DFT results

r2SCAN+rVV10 gives PdTe₂Se₂ (C2/m) a mean atoms-in-molecules (AIM) basin volume for Pd of 18.0 Å^3, a mean atoms-in-molecules (AIM) basin volume for Te of 29.5 Å^3 and a mean atoms-in-molecules (AIM) basin volume for Se of 29.4 Å^3. r²SCAN predicts that ordered ScSe₀.₂₅S₀.₇₅ (Pm-3m) has a mean atoms-in-molecules (AIM) basin volume for Sc of 11.0 Å^3, a mean atoms-in-molecules (AIM) basin volume for Se of 27.0 Å^3 and a mean atoms-in-molecules (AIM) basin volume for S of 25.4 Å^3. r2SCAN+rVV10 predicts that Rb₃Sc₂PaS₆ (C2/m) has a mean atoms-in-molecules (AIM) basin volume for Rb of 26.2 Å^3, a mean atoms-in-molecules (AIM) basin volume for Sc of 10.9 Å^3, a mean atoms-in-molecules (AIM) basin volume for Pa of 20.5 Å^3 and a mean atoms-in-molecules (AIM) basin volume for S of 30.3 Å^3. r²SCAN predicts that CrRh₃ (Pmmn) has a mean atoms-in-molecules (AIM) basin volume for Cr of 9.6 Å^3 and a mean atoms-in-molecules (AIM) basin volume for Rh of 14.8 Å^3. r2SCAN+rVV10 gives NaAgBiCl₅ (C2/c) a mean atoms-in-molecules (AIM) basin volume for Na of 10.1 Å^3, a mean atoms-in-molecules (AIM) basin volume for Ag of 23.1 Å^3, a mean atoms-in-molecules (AIM) basin volume for Bi of 20.4 Å^3 and a mean atoms-in-molecules (AIM) basin volume for Cl of 32.9 Å^3. r2SCAN+U gives Sr₂CaNpO₆ (P2₁/c) a mean atoms-in-molecules (AIM) basin volume for Sr of 17.0 Å^3, a mean atoms-in-molecules (AIM) basin volume for Ca of 11.5 Å^3, a mean atoms-in-molecules (AIM) basin volume for Np of 13.7 Å^3 and a mean atoms-in-molecules (AIM) basin volume for O of 15.2 Å^3. r2SCAN+rVV10 gives BaCeCuTeSe₂ (Cmcm) a mean atoms-in-molecules (AIM) basin volume for Ba of 28.2 Å^3, a mean atoms-in-molecules (AIM) basin volume for Ce of 21.3 Å^3, a mean atoms-in-molecules (AIM) basin volume for Cu of 15.6 Å^3, a mean atoms-in-molecules (AIM) basin volume for Te of 40.4 Å^3 and a mean atoms-in-molecules (AIM) basin volume for Se of 36.8 Å^3. r²SCAN gives Ho₃Cu₄Sn₄ (C2/m) a mean atoms-in-molecules (AIM) basin volume for Ho of 17.3 Å^3, a mean atoms-in-molecules (AIM) basin volume for Cu of 16.1 Å^3 and a mean atoms-in-molecules (AIM) basin volume for Sn of 26.6 Å^3. r²SCAN predicts that Y₄CoAu (P-1) has a mean atoms-in-molecules (AIM) basin volume for Y of 21.1 Å^3, a mean atoms-in-molecules (AIM) basin volume for Co of 29.4 Å^3 and a mean atoms-in-molecules (AIM) basin volume for Au of 42.4 Å^3. r²SCAN predicts that Zr₂BBi (P6₃/mmc) has a mean atoms-in-molecules (AIM) basin volume for Zr of 15.0 Å^3, a mean atoms-in-molecules (AIM) basin volume for B of 18.0 Å^3 and a mean atoms-in-molecules (AIM) basin volume for Bi of 31.7 Å^3. r²SCAN predicts that Ni₅Cu₂Zn₂ (P-1) has a mean atoms-in-molecules (AIM) basin volume for Ni of 11.3 Å^3, a mean atoms-in-molecules (AIM) basin volume for Cu of 11.0 Å^3 and a mean atoms-in-molecules (AIM) basin volume for Zn of 10.9 Å^3. r²SCAN predicts that Ag₅InSn (P4/mmm) has a mean atoms-in-molecules (AIM) basin volume for Ag of 20.0 Å^3, a mean atoms-in-molecules (AIM) basin volume for In of 18.9 Å^3 and a mean atoms-in-molecules (AIM) basin volume for Sn of 22.7 Å^3. r2SCAN+rVV10 predicts that C10H4Br4N2 (Cc) has a mean atoms-in-molecules (AIM) basin volume for C of 9.7 Å^3, a mean atoms-in-molecules (AIM) basin volume for H of 6.1 Å^3, a mean atoms-in-molecules (AIM) basin volume for N of 15.0 Å^3 and a mean atoms-in-molecules (AIM) basin volume for Br of 35.9 Å^3. r²SCAN predicts that UCoGa (P-62m) has a mean atoms-in-molecules (AIM) basin volume for U of 20.1 Å^3, a mean atoms-in-molecules (AIM) basin volume for Co of 14.7 Å^3 and a mean atoms-in-molecules (AIM) basin volume for Ga of 15.2 Å^3. r²SCAN gives AuIn₇ (Fm-3m) a mean atoms-in-molecules (AIM) basin volume for Au of 27.4 Å^3 and a mean atoms-in-molecules (AIM) basin volume for In of 24.3 Å^3. r²SCAN gives Ti₆In₂Si (P-62m) a mean atoms-in-molecules (AIM) basin volume for Ti of 13.8 Å^3, a mean atoms-in-molecules (AIM) basin volume for In of 28.4 Å^3 and a mean atoms-in-molecules (AIM) basin volume for Si of 23.1 Å^3. r²SCAN predicts that IrPd₂Pt₆ (C2/m) has a mean atoms-in-molecules (AIM) basin volume for Ir of 15.2 Å^3, a mean atoms-in-molecules (AIM) basin volume for Pd of 13.8 Å^3 and a mean atoms-in-molecules (AIM) basin volume for Pt of 15.5 Å^3. r2SCAN+rVV10 gives KAg₃Br₆ (Cmmm) a mean atoms-in-molecules (AIM) basin volume for K of 21.9 Å^3, a mean atoms-in-molecules (AIM) basin volume for Ag of 20.4 Å^3 and a mean atoms-in-molecules (AIM) basin volume for Br of 34.3 Å^3. r²SCAN predicts that Li4PdGeO6 (C2) has a mean atoms-in-molecules (AIM) basin volume for Li of 2.9 Å^3, a mean atoms-in-molecules (AIM) basin volume for Pd of 10.6 Å^3, a mean atoms-in-molecules (AIM) basin volume for Ge of 6.1 Å^3 and a mean atoms-in-molecules (AIM) basin volume for O of 12.7 Å^3. r²SCAN gives Co₂Pt (Immm) a mean atoms-in-molecules (AIM) basin volume for Co of 10.3 Å^3 and a mean atoms-in-molecules (AIM) basin volume for Pt of 16.9 Å^3. r2SCAN+rVV10 gives C₁₃H₉I₄N (P-1) a mean atoms-in-molecules (AIM) basin volume for C of 10.5 Å^3, a mean atoms-in-molecules (AIM) basin volume for H of 6.2 Å^3, a mean atoms-in-molecules (AIM) basin volume for N of 11.1 Å^3 and a mean atoms-in-molecules (AIM) basin volume for I of 47.2 Å^3. r²SCAN predicts that Mg₂PtNpO₈ (Cmmm) has a mean atoms-in-molecules (AIM) basin volume for Mg of 4.7 Å^3, a mean atoms-in-molecules (AIM) basin volume for Pt of 11.3 Å^3, a mean atoms-in-molecules (AIM) basin volume for Np of 14.0 Å^3 and a mean atoms-in-molecules (AIM) basin volume for O of 13.1 Å^3. r²SCAN gives Ba₂PmBiO₆ (C2/m) a mean atoms-in-molecules (AIM) basin volume for Ba of 24.0 Å^3, a mean atoms-in-molecules (AIM) basin volume for Pm of 15.4 Å^3, a mean atoms-in-molecules (AIM) basin volume for Bi of 12.2 Å^3 and a mean atoms-in-molecules (AIM) basin volume for O of 15.0 Å^3. r2SCAN+rVV10 predicts that V₂MoTe₅Se (Cm) has a mean atoms-in-molecules (AIM) basin volume for V of 11.3 Å^3, a mean atoms-in-molecules (AIM) basin volume for Mo of 16.1 Å^3, a mean atoms-in-molecules (AIM) basin volume for Te of 31.9 Å^3 and a mean atoms-in-molecules (AIM) basin volume for Se of 27.2 Å^3. r2SCAN+rVV10 gives C₁₄H₁₅NO₃ (P2₁) a mean atoms-in-molecules (AIM) basin volume for C of 9.5 Å^3, a mean atoms-in-molecules (AIM) basin volume for H of 6.5 Å^3, a mean atoms-in-molecules (AIM) basin volume for O of 16.4 Å^3 and a mean atoms-in-molecules (AIM) basin volume for N of 10.4 Å^3. r2SCAN+rVV10 gives RbLiPb₂Cl₆ (R3) a mean atoms-in-molecules (AIM) basin volume for Rb of 27.7 Å^3, a mean atoms-in-molecules (AIM) basin volume for Li of 4.0 Å^3, a mean atoms-in-molecules (AIM) basin volume for Pb of 24.8 Å^3 and a mean atoms-in-molecules (AIM) basin volume for Cl of 34.8 Å^3. r2SCAN+U+rVV10 predicts that CsTlCoI₄ (P2₁/m) has a mean atoms-in-molecules (AIM) basin volume for Cs of 38.6 Å^3, a mean atoms-in-molecules (AIM) basin volume for Tl of 35.5 Å^3, a mean atoms-in-molecules (AIM) basin volume for Co of 15.3 Å^3 and a mean atoms-in-molecules (AIM) basin volume for I of 50.6 Å^3. r2SCAN+rVV10 gives SbI₂F₆ (P-1) a mean atoms-in-molecules (AIM) basin volume for Sb of 8.2 Å^3, a mean atoms-in-molecules (AIM) basin volume for I of 35.4 Å^3 and a mean atoms-in-molecules (AIM) basin volume for F of 15.8 Å^3. r²SCAN predicts that Sr₃La (P6₃/mmc) has a mean atoms-in-molecules (AIM) basin volume for Sr of 36.3 Å^3 and a mean atoms-in-molecules (AIM) basin volume for La of 94.6 Å^3. r2SCAN+U predicts that Fe2Ge3O8 (C2/m) has a mean atoms-in-molecules (AIM) basin volume for Fe of 10.8 Å^3, a mean atoms-in-molecules (AIM) basin volume for Ge of 6.1 Å^3 and a mean atoms-in-molecules (AIM) basin volume for O of 12.2 Å^3. r2SCAN+U gives AcNpO₄ (C2/c) a mean atoms-in-molecules (AIM) basin volume for Ac of 21.0 Å^3, a mean atoms-in-molecules (AIM) basin volume for Np of 15.8 Å^3 and a mean atoms-in-molecules (AIM) basin volume for O of 14.4 Å^3. r²SCAN gives HfTaCo₄ (F-43m) a mean atoms-in-molecules (AIM) basin volume for Hf of 12.9 Å^3, a mean atoms-in-molecules (AIM) basin volume for Ta of 15.3 Å^3 and a mean atoms-in-molecules (AIM) basin volume for Co of 12.7 Å^3.